* baddeleyite-type TiO2 (P21/c): PBEsol Hill shear modulus 102.5 GPa, Hill-averaged Young's modulus 262.2 GPa, Poisson's ratio (Voigt–Reuss–Hill average) 0.279, longitudinal wave speed c<sub>L</sub> in a polycrystal 8.509 km s⁻¹, transverse sound velocity v<sub>t</sub> of the polycrystalline aggregate 4.708 km s⁻¹; vs observed: TiO2 (phase not stated): Poisson's ratio = 0.27; TiO2 (rutile, P42/mnm): longitudinal speed of sound = 9.262 km/s (single crystal, 298 K, Hill average from single-crystal constants, ultrasonic pulse), transverse speed of sound = 5400 m/s (average value); TiO2 (tetragonal): shear modulus = 113 GPa (polycrystal, 293 K), Young's modulus = 280 GPa